Computed values

* reaction AlH2(iPr-amd)* → AlH(iPr-amd)* + H* on Al-terminated θ-CuAl2(001), iPr-amd: N,N'-diisopropylacetamidinate: r2SCAN+rVV10//rev-vdW-DF2 (remark: the same calculation in rev-vdW-DF2 missed its lab check) transition-state energy relative to the adsorbed reactant 0.83 eV, transition-state level on the energy profile, with the gas-phase reactant as zero -1.38 eV
* dissociation of adsorbed SiH2 into adsorbed SiH and H on Ru(0001): optB88-vdW//rev-vdW-DF2 (remark: the same calculation in rev-vdW-DF2 missed its lab check) transition-state energy relative to the adsorbed reactant 0.02 eV
* reaction Ir(CH3C(O)CHC(CH2)O)(acac)2* → Ir(acac)2* + CH3C(O)CHC(CH2)O* on Al/Ir-terminated IrAl(110), acac: acetylacetonate: rev-vdW-DF2 (remark: this method missed its lab check; the barrier may be far too high, as the path may not begin at the reactant's lowest pose; only an estimate, as no saddle converged) transition-state energy relative to the adsorbed reactant 0.50 eV
* CH3* → CH2* + H* on Al/Rh-terminated RhAl(110): rev-vdW-DF2 (remark: this method missed its lab check) transition-state energy relative to the adsorbed reactant 0.64 eV
* dissociation of adsorbed TiBr4 into adsorbed TiBr3 and adsorbed Br on the Si-terminated (021) surface of C49-TiSi2 (indexed with a < c < b): r2SCAN+rVV10//rev-vdW-DF2 (remark: the same calculation in rev-vdW-DF2 missed its lab check; DFT didn't follow the whole path) transition-state energy relative to the adsorbed reactant 0.05 eV, transition-state level on the energy profile, with the gas-phase reactant as zero -0.48 eV
* Al(CH3)2ClF* dissociation to Al(CH3)ClF* + CH3* on RuAl(100)-Al: optB88-vdW//rev-vdW-DF2 (remark: the same calculation in rev-vdW-DF2 missed its lab check) transition-state energy relative to the adsorbed reactant 0.55 eV
* the reaction Al(CH3CH(CH2)CH3)2(N(CH3)2)* → Al(CH3CH(CH2)CH3)2* + N(CH3)2* on Al-terminated Al3Ti(110): r2SCAN+rVV10//rev-vdW-DF2 (remark: the same calculation in rev-vdW-DF2 missed its lab check) transition-state energy relative to the adsorbed reactant 0.88 eV, transition-state level on the energy profile, with the gas-phase reactant as zero -1.08 eV
* reaction Mo(CH3NCH2)(N(CH3)2)3* → Mo(N(CH3)2)3* + CH3NCH2* on Mo(110): rev-vdW-DF2 (remark: this method missed its lab check) transition-state energy relative to the adsorbed reactant 0.43 eV